the reaction cyclo[C(CHCH)CH(O)CHCHCHCH]* → cyclo[C(CHC)CH(O)CHCHCHCH]* + H* on Ru(10-15) / harmonic transition-state theory on optB88-vdW//rev-vdW-DF2 (remark: the same calculation in rev-vdW-DF2 missed its lab check on barriers) / log10(kf/s⁻¹) at 200 °C 13.0 / log10(kf/s⁻¹) at 300 °C 13.1 / log10(kf/s⁻¹) at 400 °C 13.1 / log₁₀(k_−1/s⁻¹), reverse step, per site with θ = 1 for each reacting adsorbate, T = 300 °C 5.5
surface reaction NH2* + O* ⟶ NH* + OH* on the Ni(111) slab / harmonic transition-state theory on RPBE//rev-vdW-DF2 / log10 of the forward rate constant in s⁻¹ at 200 °C, per site at unit coverages 2.9 / log10 of the forward rate constant in s⁻¹ at 300 °C, per site at unit coverages 4.7 / log10 of the forward rate constant in s⁻¹ at 400 °C, per site at unit coverages 5.9 / log₁₀(k_−1/s⁻¹), reverse step, per site with θ = 1 for each reacting adsorbate, T = 300 °C 3.9
reaction Mo(Cp)* + O* → Mo(cyclo[CCHCHCHCH])* + OH* on Mo(321) / harmonic transition-state theory on optB88-vdW//rev-vdW-DF2 (remark: the same calculation in rev-vdW-DF2 missed its lab check on barriers) / log10 of the forward rate constant in s⁻¹ at 200 °C, per site at unit coverages 0.8 / log10 of the forward rate constant in s⁻¹ at 300 °C, per site at unit coverages 2.9 / log10 of the forward rate constant in s⁻¹ at 400 °C, per site at unit coverages 4.5 / log₁₀(k_−1/s⁻¹), reverse step, per site with θ = 1 for each reacting adsorbate, T = 300 °C 4.5
the reaction SiHI2* → SiHI* + I* on Si-terminated TaSi2(10-12) / harmonic transition-state theory on RPBE//rev-vdW-DF2 (remark: no saddle, as the path falls straight to the products) / log10(kf/s⁻¹) at 200 °C 11.7 / log10(kf/s⁻¹) at 300 °C 11.7 / log10(kf/s⁻¹) at 400 °C 11.7
SiCH3* dissociation to CH3* and Si* on NiSi(111) with mixed Ni/Si termination / harmonic transition-state theory on r²SCAN+rVV10//rev-vdW-DF2 (remark: the same calculation in rev-vdW-DF2 missed its lab check on barriers) / log10(kf/s⁻¹) at 200 °C 0.4 / log10(kf/s⁻¹) at 300 °C 2.5 / log10(kf/s⁻¹) at 400 °C 3.9 / log₁₀(k_−1/s⁻¹), reverse step, per site with θ = 1 for each reacting adsorbate, T = 300 °C -0.4
surface reaction Al(acac)Cl(ads) → Al(acac)(ads) + Cl(ads) on RhAl(110) (Al/Rh-terminated), acac: acetylacetonate / harmonic transition-state theory on RPBE//rev-vdW-DF2 / log10(kf/s⁻¹) at 200 °C 13.0 / log10(kf/s⁻¹) at 300 °C 13.1 / log10(kf/s⁻¹) at 400 °C 13.1 / log₁₀(k_−1/s⁻¹), reverse step, per site with θ = 1 for each reacting adsorbate, T = 300 °C 5.0
decomposition CH3OH* → CH3O* + H* over Ni-terminated δ-Ni2Si(100), indexed with b < a < c / harmonic transition-state theory on r²SCAN+rVV10//rev-vdW-DF2 (remark: the same calculation in rev-vdW-DF2 missed its lab check on barriers) / log10(kf/s⁻¹) at 200 °C 3.1 / log10(kf/s⁻¹) at 300 °C 4.7 / log10(kf/s⁻¹) at 400 °C 5.9 / log₁₀(k_−1/s⁻¹), reverse step, per site with θ = 1 for each reacting adsorbate, T = 300 °C 1.5 / base-10 logarithm of the reactive sticking coefficient at 300 °C -3.1
CH2CNH(a) → CH2CN(a) + H(a) on the Cu(111) facet / harmonic transition-state theory on rev-vdW-DF2 (remark: this method missed its lab check on barriers) / log10(kf/s⁻¹) at 200 °C 7.8 / log10(kf/s⁻¹) at 300 °C 9.0 / log10(kf/s⁻¹) at 400 °C 9.9 / log₁₀(k_−1/s⁻¹), reverse step, per site with θ = 1 for each reacting adsorbate, T = 300 °C 6.5 / base-10 logarithm of the reactive sticking coefficient at 300 °C -2.5
SiHOC(CH3)(CHC(CH3)(O))(a) → SiOC(CH3)(CHC(CH3)(O))(a) + H(a) on iridium(111) / harmonic transition-state theory on optB88-vdW//rev-vdW-DF2 (remark: the same calculation in rev-vdW-DF2 missed its lab check on barriers) / log10(kf/s⁻¹) at 200 °C 9.2 / log10(kf/s⁻¹) at 300 °C 9.9 / log10(kf/s⁻¹) at 400 °C 10.4 / log₁₀(k_−1/s⁻¹), reverse step, per site with θ = 1 for each reacting adsorbate, T = 300 °C 10.0
reaction Rh(Cp)* → Rh(cyclo[CCHCHCHCH])* + H* on Rh(211) / harmonic transition-state theory on optB88-vdW//rev-vdW-DF2 (remark: the same calculation in rev-vdW-DF2 missed its lab check on barriers) / log10(kf/s⁻¹) at 200 °C 3.7 / log10(kf/s⁻¹) at 300 °C 5.4 / log10(kf/s⁻¹) at 400 °C 6.7 / log₁₀(k_−1/s⁻¹), reverse step, per site with θ = 1 for each reacting adsorbate, T = 300 °C 6.2
reaction HN(CH3)2* → N(CH3)2* + H* on Si-terminated ZrSi2(021) (axes c < a < b) / harmonic transition-state theory on RPBE//rev-vdW-DF2 / log10(kf/s⁻¹) at 200 °C 6.1 / log10(kf/s⁻¹) at 300 °C 7.3 / log10(kf/s⁻¹) at 400 °C 8.2 / log₁₀(k_−1/s⁻¹), reverse step, per site with θ = 1 for each reacting adsorbate, T = 300 °C 0.3 / base-10 logarithm of the reactive sticking coefficient at 300 °C -8.9
the reaction Ta(N(CH3)2)(NH3)* → Ta(N(CH3)2)(NH2)* + H* on N-terminated ε-TaN(10-11) / harmonic transition-state theory on r²SCAN+rVV10//rev-vdW-DF2 (remark: the same calculation in rev-vdW-DF2 missed its lab check on barriers) / log10(kf/s⁻¹) at 200 °C 5.0 / log10(kf/s⁻¹) at 300 °C 6.3 / log10(kf/s⁻¹) at 400 °C 7.2 / log₁₀(k_−1/s⁻¹), reverse step, per site with θ = 1 for each reacting adsorbate, T = 300 °C -6.5
surface reaction TiH(NH)_ads → TiH_ads + NH_ads at the N/Ti-terminated (100) surface of TiN / harmonic transition-state theory on optB88-vdW//rev-vdW-DF2 (remark: the same calculation in rev-vdW-DF2 missed its lab check on barriers) / log10(kf/s⁻¹) at 200 °C -13.4 / log10(kf/s⁻¹) at 300 °C -8.8 / log10(kf/s⁻¹) at 400 °C -5.6 / log₁₀(k_−1/s⁻¹), reverse step, per site with θ = 1 for each reacting adsorbate, T = 300 °C 11.1
cyclo[CCCH2CH2CHCHCHCH2]* → cyclo[CCCH2CHCHCHCHCH2]* + H* on Al/Ir-terminated IrAl(110) / harmonic transition-state theory on r²SCAN+rVV10//rev-vdW-DF2 (remark: the same calculation in rev-vdW-DF2 missed its lab check on barriers) / log10(kf/s⁻¹) at 200 °C 6.0 / log10(kf/s⁻¹) at 300 °C 7.3 / log10(kf/s⁻¹) at 400 °C 8.2 / log₁₀(k_−1/s⁻¹), reverse step, per site with θ = 1 for each reacting adsorbate, T = 300 °C 0.1
the reaction CH3N(C)CH* → CH3NC* + CH* on W(110) / harmonic transition-state theory on rev-vdW-DF2 (remark: this method missed its lab check on barriers) / log10(kf/s⁻¹) at 200 °C 8.7 / log10(kf/s⁻¹) at 300 °C 9.5 / log10(kf/s⁻¹) at 400 °C 10.1 / log₁₀(k_−1/s⁻¹), reverse step, per site with θ = 1 for each reacting adsorbate, T = 300 °C -4.5
Al(C2H5)3* → Al(C2H5)2* + C2H5* on Al/Sc-terminated Al3Sc(111) with 10.3 Sc/nm² preadsorbed, 1.16 nm² cell / harmonic transition-state theory on rev-vdW-DF2 (remark: this method missed its lab check on clean surfaces' barriers; the surface itself rearranges; the saddle has no imaginary mode on a rigid slab; the program warned about an electronic state; may be too fast, as any rise to the separated fragments isn't counted) / log10(kf/s⁻¹) at 200 °C 7.3 / log10(kf/s⁻¹) at 300 °C 8.5 / log10(kf/s⁻¹) at 400 °C 9.3
splitting of SiF2N(CH3)2* into N(CH3)2* and SiF2* on the tetragonal WSi2(112) surface with silicon as the outermost layer / harmonic transition-state theory on r²SCAN+rVV10//rev-vdW-DF2 (remark: the same calculation in rev-vdW-DF2 missed its lab check on barriers) / log10(kf/s⁻¹) at 200 °C 4.4 / log10(kf/s⁻¹) at 300 °C 5.9 / log10(kf/s⁻¹) at 400 °C 7.0 / log₁₀(k_−1/s⁻¹), reverse step, per site with θ = 1 for each reacting adsorbate, T = 300 °C 8.5
the reaction SiH2Br2* → SiH2Br* + Br* on Si-terminated tetragonal MoSi2(112) / harmonic transition-state theory on RPBE//rev-vdW-DF2 (remark: the reactant is unbound in this method, so this means little) / log10(kf/s⁻¹) at 200 °C 9.2 / log10(kf/s⁻¹) at 300 °C 9.7 / log10(kf/s⁻¹) at 400 °C 10.1
C2H6(ads) → 2 CH3(ads) on CoSi2(110) with Co/Si termination / harmonic transition-state theory on r²SCAN+rVV10//rev-vdW-DF2 (remark: the same calculation in rev-vdW-DF2 missed its lab check on barriers) / log10(kf/s⁻¹) at 200 °C -14.7 / log10(kf/s⁻¹) at 300 °C -10.2 / log10(kf/s⁻¹) at 400 °C -7.0 / log₁₀(k_−1/s⁻¹), reverse step, per site with θ = 1 for each reacting adsorbate, T = 300 °C -11.5 / base-10 logarithm of the reactive sticking coefficient at 300 °C -21.8
dissociation of MoO2(NH3)Br* into MoO2Br* and NH3* on Mo/N-terminated β-Mo2N(001) / harmonic transition-state theory on optB88-vdW//rev-vdW-DF2 (remark: the same calculation in rev-vdW-DF2 missed its lab check on barriers) / log10(kf/s⁻¹) at 200 °C 5.7 / log10(kf/s⁻¹) at 300 °C 6.9 / log10(kf/s⁻¹) at 400 °C 7.8
H transfer from adsorbed CH3CHCH to the Si/Ti-terminated C54-TiSi2(131) surface (unit cell with a < b < c) to give CH2CHCH* and H* / harmonic transition-state theory on r²SCAN+rVV10//rev-vdW-DF2 (remark: the same calculation in rev-vdW-DF2 missed its lab check on barriers) / log10(kf/s⁻¹) at 200 °C 10.3 / log10(kf/s⁻¹) at 300 °C 10.8 / log10(kf/s⁻¹) at 400 °C 11.1 / log₁₀(k_−1/s⁻¹), reverse step, per site with θ = 1 for each reacting adsorbate, T = 300 °C 10.9
splitting of chemisorbed CH2CCHCCH into adsorbed CHCCHCCH and a hydrogen adatom on Al-terminated RuAl(100) / harmonic transition-state theory on RPBE//rev-vdW-DF2 / log10(kf/s⁻¹) at 200 °C 3.1 / log10(kf/s⁻¹) at 300 °C 4.8 / log10(kf/s⁻¹) at 400 °C 6.1 / log₁₀(k_−1/s⁻¹), reverse step, per site with θ = 1 for each reacting adsorbate, T = 300 °C 4.5 / base-10 logarithm of the reactive sticking coefficient at 300 °C -0.3
C–C bond cleavage (C2* → 2 C*) on the Al-terminated (110) surface of Al3Ti / harmonic transition-state theory on r²SCAN+rVV10//rev-vdW-DF2 (remark: the same calculation in rev-vdW-DF2 missed its lab check on barriers; the saddle has no imaginary mode on a rigid slab) / log10(kf/s⁻¹) at 200 °C -2.3 / log10(kf/s⁻¹) at 300 °C 0.3 / log10(kf/s⁻¹) at 400 °C 2.1 / log₁₀(k_−1/s⁻¹), reverse step, per site with θ = 1 for each reacting adsorbate, T = 300 °C 6.3
splitting of chemisorbed CH3CH2C into adsorbed CH3CHC and a hydrogen adatom on Al-terminated Al3Ta(110) / harmonic transition-state theory on rev-vdW-DF2 (remark: this method missed its lab check on barriers) / log10(kf/s⁻¹) at 200 °C 2.4 / log10(kf/s⁻¹) at 300 °C 4.2 / log10(kf/s⁻¹) at 400 °C 5.4 / log₁₀(k_−1/s⁻¹), reverse step, per site with θ = 1 for each reacting adsorbate, T = 300 °C 7.1
surface step H2O* + Cl* ⟶ HCl* + OH* on RuSi(110) with the CsCl structure and mixed Ru/Si termination / harmonic transition-state theory on r²SCAN+rVV10//rev-vdW-DF2 (remark: the same calculation in rev-vdW-DF2 missed its lab check on barriers) / log10 of the forward rate constant in s⁻¹ at 200 °C, per site at unit coverages 6.8 / log10 of the forward rate constant in s⁻¹ at 300 °C, per site at unit coverages 7.9 / log10 of the forward rate constant in s⁻¹ at 400 °C, per site at unit coverages 8.7 / log₁₀(k_−1/s⁻¹), reverse step, per site with θ = 1 for each reacting adsorbate, T = 300 °C 12.5
scission of surface-bound Si2 to 2 surface-bound Si atoms on the Al/Co termination of CoAl(110) / harmonic transition-state theory on optB88-vdW//rev-vdW-DF2 (remark: the same calculation in rev-vdW-DF2 missed its lab check on barriers) / log10(kf/s⁻¹) at 200 °C 8.0 / log10(kf/s⁻¹) at 300 °C 8.8 / log10(kf/s⁻¹) at 400 °C 9.4 / log₁₀(k_−1/s⁻¹), reverse step, per site with θ = 1 for each reacting adsorbate, T = 300 °C 7.5
Ti(CH3)Cl3* + H* → Ti(CH3)Cl2* + HCl* over the Al-terminated γ-TiAl (110) surface / harmonic transition-state theory on optB88-vdW//rev-vdW-DF2 (remark: the same calculation in rev-vdW-DF2 missed its lab check on barriers) / log10 of the forward rate constant in s⁻¹ at 200 °C, per site at unit coverages -9.1 / log10 of the forward rate constant in s⁻¹ at 300 °C, per site at unit coverages -4.9 / log10 of the forward rate constant in s⁻¹ at 400 °C, per site at unit coverages -2.0 / log₁₀(k_−1/s⁻¹), reverse step, per site with θ = 1 for each reacting adsorbate, T = 300 °C 11.7